## ordered Mg0.4Zn0.6O (Imm2, #44)
DFT-PBEsol results
volume: 11.9 Å³ per atom

## Ca3SeTe2 (P-6m2, #187)
DFT-PBEsol results
volume: 29.4 Å³ per atom

## Pt3Cd3Sn2 (Pm, #6), +3% uniaxial strain along [001]
DFT-PBEsol results
remark: doubtful
lattice constant c: 6.441 Å
longest distance from Sn to its first shell of neighbours: 2.963 Å

## AuAgIn (P63/mmc)
DFT-PBEsol results
density of states within about 0.2 eV of the Fermi level: 0.225 states/eV per atom

## TiVO4 (Cmmm)
DFT-PBEsol results
volume: 10.0 Å³ per atom

## NiGe (P63/mmc, #194)
MACE-MPA-0 (machine-learned potential) results
energy of formation: -0.27 eV per atom

## GaYN2 (P3m1, #156)
PET-OMAD-S (machine-learned potential) results
shear modulus (Hill average): 23.67 GPa
Young's modulus (Hill average): 66.87 GPa
elastic constant C11: 182.5 GPa
elastic constant C12: 90.09 GPa
elastic constant C13: 101.5 GPa
elastic constant C33: 197.1 GPa

## LaMoP3 (Ama2, #40)
hybrid DFT (HSE06) results
computed band gap: 0.00 eV

## AgTiS2 (C2/m)
DFT-PBEsol results
density: 4.991 g/cm³
mean distance to the nearest neighbour: 2.381 Å
lattice constant a: 15.43 Å
lattice constant b: 3.322 Å
lattice constant c: 5.753 Å
β of the conventional cell: 97.22 °

## HfWTi2O8 (Cmmm, #65), -2% uniaxial strain along [100]
HSEsol results
computed band gap: 0.00 eV

## MnIrAl2 (P4/mmm, #123)
DFT-PBEsol results
bulk modulus: 204 GPa

## cubic Laves phase MgZn2, started as R32
DFT-PBE results
remark: doubtful: it includes the strain energy of another functional's geometry
energy relative to the P63/mmc structure: 1.96 meV/atom

## MgMn2O4 (Fddd, #70)
DFT-PBE results
hole mass (harmonic mean over directions): 3.522 m_e
largest spin moment on one atom: 3.536 μB

## ordered In0.5Ga0.5AlSe3 (Cm, #8), +1.2% biaxial strain in the (001) plane
DFT (r2SCAN) results
mean electron mass: 0.27 electron masses

## HfZr4AlN6 (Pm)
DFT-PBEsol results
density of states within about 0.4 eV of the Fermi level: 0.273 states/eV per atom

## ordered Hf0.5Zr0.5O2 (I41/a, #88)
DFT-PBE results
remark: doubtful
shortest distance from Zr to another atom: 2.061 Å